Simulation summary

crystal & symmetry & system & method & vacuum work function [eV] \\
\hline
RhPt$_2$Al$_3$ & - & slab cut parallel to the (110) plane, about 8 Å thick & HSE06 hybrid DFT & 5.0 \\
Pt$_2$Cu(001) surface & I4/mmm & 16.7 Å film & HSE12 & 5.9 \\
AuAsTe(110) surface & Pnma & 8.5 Å film & r2SCAN meta-GGA & 5.1 \\
TiCu$_2$ & - & slab cut parallel to the (10$\bar{1}$0) plane, about 7 Å thick & DFT (PBEsol) & 4.9 \\
Ti$_3$Ir$_2$NiIn$_2$Al & - & slab cut parallel to the (010) plane, about 13 Å thick (on the ordered crystal's own axes), with Pb for the outermost In & DFT-LDA & 4.1 \\
FeIr2 & P-3m1 & (11-20) surface, 6.7 Å film & vdW-DF-cx & 4.4 \\
BaRhPt$_2$Ga$_4$(10$\bar{1}$0) surface & R$\bar{3}$m & 4.9 Å film & r2SCAN+SOC & 4.0 \\
Au$_3$In$_4$Sn$_2$(100) surface & I$\bar{4}$m2 & 4.6 Å film & HSE06 hybrid DFT & 4.1 \\